Crystal & Symmetry & Functional & Remark & Bulk modulus B [GPa] \\
\hline
HgAlAsSe & No. 160 & SevenNet-0+D3(BJ) (machine-learned potential) & - & 58 \\
Ta3ZrC4 & Pmmm & HSE06 & - & 321 \\
Mg2Sc6O & No. 225 & HISS & - & 66 \\
Mg2Cu2AsP & Imma & MACE-MPA-0 (machine-learned potential) & - & 89 \\
YInSi2O7 & C2 & r2SCAN & - & 153 \\
LiCuS & F-43m & SG4 & - & 78 \\
Al2Ga2TeSe2S & No. 6 & PET-MAD-S 1.6+D3(BJ) (machine-learned potential) & - & 29 \\
Ti3Rh2NiGaAl2 & Amm2 & SevenNet-0 (machine-learned potential) & - & 146 \\
CoPdNi4 & No. 156 & PBEsol & - & 223 \\
TiRu2IrAl2 & No. 65 & PBEsol & - & 234 \\
Mg2AuCu & No. 225 & PBEsol & - & 86 \\
SrNiSi2 & R-3m & MACE-MPA-0 (machine-learned potential) & - & 83 \\
Ba2In3Sn & No. 8 & PET-OMAD-S (machine-learned potential) & doubtful: it relaxed to a cell whose proportions differ from the given one's by over 8% & 34 \\
NaNbS3 & No. 148 & SevenNet-0+D3(BJ) (machine-learned potential) & - & 36 \\
LiCuGa2Se3S & P1 & HSEsol & - & 59 \\
K2N3I & P4/mbm & PBEsol & - & 19 \\
In2GaP2Sb & P3m1 & HSE06 & - & 60 \\
BaRh & No. 194 & HSE06 & - & 48 \\
Fr2Rb2Ag4Te3Se & No. 8 & PBEsol & - & 28 \\
YZrP2 & No. 166 & PET-MAD-S 1.6 (machine-learned potential) & - & 101 \\
Zr3AlC & No. 221 & PBEsol & - & 145 \\
K4SnPbSe2Te2 & No. 6 & PET-OMat-S+D3(BJ) (machine-learned potential) & - & 15 \\
Zr2TiAu & No. 123 & PET-OMat-S (machine-learned potential) & - & 108 \\
TiAs2O6F2 & No. 147 & rVV10 & - & 29 \\
LiOsCl6 & P-1 & PET-OMat-S (machine-learned potential) & - & 13 \\
SnGeS2 & No. 6 & rev-vdW-DF2 & - & 28 \\
Hf2Ta2Al3 & No. 191 & PBEsol & - & 149 \\
BSi2P & No. 122 & PBEsol & - & 124 \\
NiRh2 & No. 71 & MACE-MPA-0 (machine-learned potential) & - & 245 \\
KLiBe2P2 & No. 164 & PBEsol & - & 50 \\
PbCdSTe & R3m & PBEsol & - & 25 \\
Rb2LuGaBr6 & No. 148 & PET-OMAD-S (machine-learned potential) & doubtful: the cell is unstable against strain in DFT & 18 \\